Calculated properties

[r2SCAN meta-GGA] GaN, Pd hopping between interstitial positions, q=+2, unpaired electrons: 2 (remark: If the spin changes on the way, to 0 unpaired electrons, the barrier in r2SCAN could be as low as 0.41 eV; If the spin changes on the way, to 0 unpaired electrons, the barrier in HSE06 could be as low as 0.44 eV; this method missed its lab check): E_mig (within the (0 0 1) plane) = 0.62 eV
[RPA+ on HSE06's orbitals] C, Co migration by the interstitial mechanism, diamond-cubic, charge 0, unpaired electrons: 1: activation energy for 3D migration = 0.43 eV
[HSE06 hybrid DFT] Ge, Ar hopping between interstitial positions, q=0: activation energy for 3D migration = 1.33 eV
[HSE06 hybrid DFT] monoclinic HfO₂, Be hopping between interstitial positions, q=+2: E_m along [0 0 1] = 0.60 eV
[HSE06 on a learned potential's paths] InRuO4 [P21/c], In migration by the vacancy mechanism, charge: 3, path: the easiest: diffusion energy barrier = 1.76 eV
[HSE06 hybrid DFT] AlAs [F-43m], Se migration by the vacancy mechanism, zinc-blende, on As's site, paired with a vacancy of As, charge -2: migration barrier for 3D diffusion = 2.74 eV, max. E_TS over solute jumps = 2.39 eV
[RPA+ on HSE06's orbitals] GaP, Ge hopping between interstitial positions, q=+2: activation energy for 3D migration = 1.21 eV
[HSE06 hybrid DFT] cuprite Cu₂O, Au hopping between interstitial positions, q=-1 (remark: The lowest form's or the saddle's largest moves, in the smaller cell and then in HSE06, add up to over 0.8 Å, so HSE06's value is less sure): migration barrier for 3D diffusion = 0.71 eV
[HSE06 hybrid DFT] bulk 2H-MoS₂, Ru hopping between interstitial positions, q=0 (remark: At the highest saddle the closed shell isn't the lowest electronic state; If the spin changes on the way, to 2 unpaired electrons, the barrier in r2SCAN could be as low as 0.87 eV; If the spin changes on the way, to 2 unpaired electrons, the barrier in HSE06 could be as low as 0.78 eV): E_mig within the (0 0 1) plane = 1.23 eV
[r2SCAN meta-GGA] corundum Al₂O₃, Hf hopping between interstitial positions, q=+2 (remark: this method missed its lab check): E_m along [0 0 1] = 2.94 eV
[r2SCAN meta-GGA] GeO2 [P3121], C migration by the vacancy mechanism, α-quartz, on O's site, paired with a vacancy of O, charge -2: E_m along [0 0 1] = 2.76 eV, max. E_TS over solute jumps = 2.54 eV, activation barrier for 3D migration (upper bound) = 3.38 eV
[RPA+ on HSE06's orbitals] anatase TiO₂, Ag hopping between interstitial positions, q=+1 (remark: this method missed its lab check): activation energy for 3D migration = 0.88 eV